Q: What does PBE+D3(BJ) give for monoclinic ordered W$_{0.5}$Mo$_{0.5}$O$_{2}$ (Cm, #8)?
A: The cell length a is 10.10 Å, the length of lattice vector b is 2.818 Å, the unit-cell edge length c is 4.881 Å, the ρ is 8.330 g/cc, the average nearest-neighbor distance is 2.029 Å and the β (conventional cell) is 99.27 °.

Task: estimate the DFT-LDA result for a (110)-oriented surface of cubic FeCo (Pm$\bar{3}$m, #221) (slab thickness = 11.9 Å) (remark: doubtful: it includes the strain energy of another functional's geometry).
Answer: surface energy 3.10 J m-2